First-principles data

HfMo₄N₂Si [P-6m2, hexagonal] by DFT-r2SCAN => formation energy from the elements -0.12 eV atom⁻¹
AgAlCo₂ [P4/mmm, tetragonal] by DFT-PBEsol => formation energy from the elements 0.05 eV atom⁻¹
GeNi₂S₄ [Fd-3m, cubic] by DFT-r2SCAN => formation energy from the elements -0.34 eV atom⁻¹
CoMnSi [Cm, monoclinic] by DFT-r2SCAN (remark: not the ground state; doubtful) => formation energy from the elements -0.32 eV atom⁻¹
AlAs₃Ga₃N [R3m, rhombohedral] by DFT-PBEsol => formation energy from the elements -0.18 eV atom⁻¹
PtAuSb2 [P-3m1] by DFT-r2SCAN => formation energy from the elements -0.25 eV atom⁻¹
ordered LaPd₂As₁.₅Sb₀.₅ [P-4m2, tetragonal] by PET-OMat-S (machine-learned potential) => formation energy from the elements -0.90 eV atom⁻¹
MgRu4Ga3 [R-3m] by PET-OMat-S (machine-learned potential) => formation energy from the elements -0.18 eV atom⁻¹
Hg₃S₂Sn₃Te₄ [P4mm, tetragonal] by DFT-PBEsol => formation energy from the elements -0.18 eV atom⁻¹
LaHg2Al [Fm-3m] by PET-MAD-S 1.6 (machine-learned potential) => formation energy from the elements -0.40 eV atom⁻¹
Cl₄H₂Pb₂ [P2₁/c, monoclinic] by LAK (remark: doubtful: it includes the strain energy of another functional's geometry) => formation energy from the elements -0.77 eV atom⁻¹
InLa₅Se₄ [I4/m, tetragonal] by LAK (remark: doubtful: it includes the strain energy of another functional's geometry) => formation energy from the elements -1.83 eV atom⁻¹
ordered Mg₀.₅Zn₀.₅Rh₂Ga [I-4m2, tetragonal] by DFT-PBEsol => formation energy from the elements -0.65 eV atom⁻¹
ordered CdSe₀.₂₅S₀.₂₅Te₀.₅ [I-4, tetragonal] by DFT-PBEsol => formation energy from the elements -0.47 eV atom⁻¹
Si₂Ta₂V [P4/mbm, tetragonal] by MACE-MPA-0 (machine-learned potential) => formation energy from the elements -0.55 eV atom⁻¹
V2Ti2O7 [Fd-3m] by DFT-HSE06 => formation energy from the elements -2.85 eV atom⁻¹